Computed values

Al3P2As [P3m1] by GFN1-xTB (tight binding) → elastic constant C44 29.81 GPa, Poisson's ratio (Hill average) 0.286, Vickers hardness (empirical estimate) 5.214 GPa, longitudinal speed of sound in a polycrystal 6.407 km/s, transverse speed of sound in a polycrystal 3.506 km/s, elastic Debye temperature 418.8 K
Zn2Hg2SSe3 [P3m1] by DFT-PBEsol → elastic constant C44 17.18 GPa, Poisson's ratio (Hill average) 0.350, longitudinal speed of sound in a polycrystal 3.551 km/s, transverse speed of sound in a polycrystal 1.705 km/s, elastic Debye temperature 195.9 K